First-principles data

vanadium tin platinum selenide (V₂SnPt₂Se₁₀) in Cm, 2D slab, 2 layers / r2SCAN+D3(BJ) / average nearest-neighbor distance ⟨d_NN⟩ 2.503 Å / height difference Δz between the highest and lowest atoms 8.980 Å / mean spacing of neighbouring layers 5.777 Å
ordered Rb₀.₅Li₀.₅AgBr₂ in I222, neutral silver-on-rubidium antisite (Ag_Rb), 32-atom cell, from the pure elements / DFT-HSE06 (remark: doubtful: it includes the strain energy of another functional's geometry) / formation enthalpy 3.49 eV
intermetallic NbRuNiAl in I-4m2, cobalt-on-ruthenium substitution (Co_Ru), 1 in 8 / DFT (LDA) / density of states N(E) averaged over approximately E_F ± 0.4 eV 0.728 states/eV per atom / total magnetic moment per cell 0.001 μ_B / largest on-site spin moment 0.001 μ_B
zinc-blende MgSe / PBE0 / calculated maximum gap around the Fermi energy 4.360 eV / calculated electronic gap between occupied and empty levels 4.360 eV [measured: band gap = 4.05 eV (zinc blende, 300 K)]